DFT results

Within DFT (r2SCAN), the rubidium sodium nickel arsenide RbNaNiAs2 (Cmcm) is found to have a cell volume per atom of 24.1 A^3/atom.